First-principles data

DFT-PBEsol gives Co substituting for Sn in Cu2HgSnTe4 (I-42m) (1 in 4) a substitutional energy of 1.1 eV. MACE-MPA-0+D3(BJ) (machine-learned potential) predicts that Sb substituting for S (site 3 of 5) in Sn4PtS10 (P-3m1) (1 in 30) has a substitutional energy of 1.8 eV.